Q: What does r²SCAN+rVV10 give for TlCdCl2F [P21/m]?
A: The electron mass (at 5° from [101]) is 0.47 m_e, the electron mass (along b) is 0.48 m_e and the electron mass (along [10−1]) is 5.2 m_e.

Task: estimate the r²SCAN+U result for Ca5Co2Sc2O12 [C2].
Answer: electron mass (normal to the bc plane) 5.3 m_e, electron mass (along b) 6.8 m_e and electron mass (along c) 37 m_e

Q: What does r²SCAN+U+rVV10 give for V3As2O9 [P4bm]?
A: The electron mass (along c) is 2.1 m_e.

Q: What does r²SCAN+rVV10 give for C4H14N2O7S2Zn [P-1]?
A: The electron mass (at 24° from the normal to the bc plane) is 2.5 m_e, the electron mass (at 16° from [1−11]) is 3.7 m_e and the electron mass (at 17° from b) is 4.4 m_e.

Task: estimate the r²SCAN+U result for Ca2NiAsO6 [P21/m].
Answer: electron mass (along b) 2.0 m_e and electron mass (along [10−1]) 3.7 m_e

Q: What does r²SCAN give for SnIn2Ag2S6 [C2/m]?
A: The electron mass (along b) is 0.47 m_e, the electron mass (at 4° from a) is 0.59 m_e and the electron mass (at 4° from the normal to the ab plane) is 1.4 m_e.

Task: estimate the r²SCAN+rVV10 result for AuTlBr2Cl2 [C2/c].
Answer: electron mass (at 6° from a) 2.5 m_e, electron mass (along b) 8.4 m_e and electron mass (at 6° from the normal to the ab plane) 13 m_e

Q: What does r²SCAN give for CuN2O6 [Pmn21]?
A: The electron mass (along c) is 6.7 m_e and the electron mass (along a) is 19 m_e.

Q: What does r²SCAN+rVV10 give for MgSrBaSb2 [Cmc21]?
A: The electron mass (along a) is 0.15 m_e, the electron mass (along c) is 0.66 m_e and the electron mass (along b) is 0.77 m_e.

Task: estimate the r²SCAN result for AgKP2O6 [P21/c].
Answer: electron mass (along b) 0.54 m_e, electron mass (at 3° from [101]) 0.56 m_e and electron mass (at 10° from [10−1]) 0.59 m_e

Q: What does r²SCAN+rVV10 give for C10H4Br2N4S4 [P21/c]?
A: The electron mass (along c) is 0.98 m_e and the electron mass (along b) is 1.9 m_e.

Task: estimate the r²SCAN+rVV10 result for SrK2I2Br2 [C2/m].
Answer: electron mass (along b) 0.39 m_e, electron mass (along a) 0.63 m_e and electron mass (normal to the ab plane) 1.9 m_e

Task: estimate the r²SCAN+rVV10 result for Bi2AgYS5 [Cmc21].
Answer: electron mass (along a) 0.18 m_e, electron mass (along b) 0.41 m_e and electron mass (along c) 0.76 m_e

Task: estimate the r²SCAN result for AgCaSeF [P4/nmm].
Answer: electron mass (in the ab plane) 0.29 m_e and electron mass (along c) 0.42 m_e

Task: estimate the r²SCAN+U result for VYSbO6 [Cc].
Answer: electron mass (along b) 2.2 m_e and electron mass (along a) 5.1 m_e

Q: What does r²SCAN give for LaCa2NaO4 [P2/m]?
A: The electron mass (along [101]) is 0.50 m_e, the electron mass (along b) is 0.52 m_e and the electron mass (along [10−1]) is 3.2 m_e.